DFT results

Crystal; Space group; System; Functional; Remark; Result; experiment
TiS; -; (10-10) thin film, ~8 Å thick, outermost S replaced by O; hybrid DFT (HSE06); -; calculated energy band gap 0.0 eV; -
Co2PtPdNi8; Pm, monoclinic; -; revPBE; -; calculated energy band gap 0.0 eV; -
NiSi; Pmmn; (110) surface, 4.4 Å film; DFT (r2SCAN); doubtful: it includes the strain energy of another functional's geometry; surface energy γ 1.1 J/m^2; -
Fe5CoNi4; P2/m; (110) surface, 8.5 Å film; DFT-PBEsol; -; work function Φ 4.6 eV; -
TlAlF4; I4/mcm; Ge substituting for Al, 1 in 4; HSE06@PBE; -; "calculated largest eigenvalue gap in the neighborhood of the Fermi level 2.793 eV; calculated gap between the highest occupied and lowest unoccupied levels 1.376 eV; net spin magnetisation per cell 1 μB; largest on-site spin moment 0.303 μB"; -
RhCuAl4; I422, tetragonal; -; DFT-PBEsol; doubtful; formation energy from the elements -0.4 eV/atom; -
HfZrTiN3; P3m1, trigonal; -; SevenNet-0 (machine-learned potential); -; "C44 146.3 GPa; Poisson's ratio (Hill) 0.325; aggregate compressional wave velocity VP 6.812 km/s; polycrystalline transverse sound velocity 3.466 km/s; θD from elastic constants 516.8 K"; -
TaMo2ReS8; Pmm2, orthorhombic; Mo_i[0] center, relative to the pure elements, supercell of 24 atoms; DFT (LDA); doubtful: it includes the strain energy of another functional's geometry; defect formation enthalpy ΔHf 2.0 eV; -
BaSi2; P6/mmm; (11-20) surface, 4.1 Å film; DFT-PBEsol; -; work function Φ 3.3 eV; -
1T-SnSe2; P-3m1, trigonal; 2D sheet, 3L; PBE+D3; -; ionization potential 5.9 eV; -
C54 TiSi2; -; V_Si[0] center, in the titanium-rich limit, using a cell of 36 atoms; PET-OMat-S (machine-learned potential); -; defect formation enthalpy ΔHf 1.3 eV; -
WMoS2Se2; Pm, monoclinic; -; MACE-MPA-0+D3(BJ) (machine-learned potential); -; average volume per atom 19 Å^3/atom; -
rock-salt ZnTe; Fm-3m; -; DFT-PBE; -; calculated energy band gap 0.0 eV; "ZnTe (phase not stated): band gap = 2.26 eV (300 K, direct; zincblende and wurtzite not distinguished)"
GaAlBi2; P-4m2, tetragonal; Sn_Ga center, 1 out of 8; optB88-vdW; doubtful: it includes the strain energy of another functional's geometry; substitution energy 0.3 eV; -
Mg3ZnCd4S8; Pm, monoclinic; -; DFT (LDA); -; "directional harmonic mean hole mass ⟨1/mh*⟩⁻¹ 0.462 m_0; E_mix (ref. Mg3Zn5S8 and Mg3Cd5S8, both Pm) 6.254 meV per atom"; -
Ta2NbN3; P-6, hexagonal; -; DFT-PBE; -; formation energy from the elements -1.2 eV/atom; -